First-principles data

In36TcTe17Se18 (P3m1); r²SCAN+rVV10; bulk modulus B0 28 GPa
Hf2CBi (P63/mmc), (11-20) surface plane; r2SCAN (remark: on (11−20), with the saddle 0.78 eV below the gas); dissociative adsorption barrier of gas-phase NH3 (r2SCAN) 0.00 eV
Ag3InGa2Se6 (I-4), interstitial sodium atom (Na_i); a hydrogen-like model (on r²SCAN+rVV10's band mass) (remark: a hydrogen-like estimate); donor transition level below the conduction band minimum 0.01 eV; deepest defect level measured from the nearest band edge 0.01 eV
NbBS (R-3m); r²SCAN+rVV10; net spin moment 0.00 μ_B/atom
AgPTe (Pnma); r2SCAN; D_calc 5.65 g/cc; formation energy ΔEcp relative to the most competing phases 109 meV per atom; crystal binding energy relative to isolated atoms 2.80 eV/atom; DOS at the Fermi level 0.14 per eV per atom
Cu3Ga3Te4Se2 (C2), cobalt-for-copper substitution (Co_Cu); r²SCAN+rVV10, against HSE06's band edges; donor transition level below the conduction band minimum 0.89 eV; deepest defect level measured from the nearest band edge 0.42 eV; photon energy ħω_max at the maximum of the defect emission band 0.79 eV; classical capture barrier 1.69 eV
CuHg2GaSe4 (I-42m); HSEsol; volume per atom 24.7 Å³/atom
Tb3ThN4 (Cmmm), neutral nitrogen-site vacancy (V_N); r2SCAN (remark: 4f moments left out); change in net spin moment caused by a single vacancy 0.00 Bohr magnetons
Ti4SiN2 (P63/mmc), (20-21) surface plane; r2SCAN; work function 3.60 eV
alpha-ThSi2, (105) surface plane; r2SCAN; specific surface energy 0.94 J/m2
Be5Te3Se2 (C2); r2SCAN; D_calc 4.78 g/cc; formation energy ΔEcp relative to the most competing phases 28 meV per atom; crystal binding energy relative to isolated atoms 3.71 eV/atom
RbAsCl4 (P21/c); HSE06; calculated VBM–CBM gap 4.49 eV